[r2SCAN meta-GGA] Ni8V in I4/mmm (remark: without LO-TO splitting): maximum zone-center phonon frequency (no LO-TO splitting) = 285 cm^-1
[DFT-LDA] PtKRbC2 in P3m1 (remark: without LO-TO splitting): maximum zone-center phonon frequency (no LO-TO splitting) = 1828 cm^-1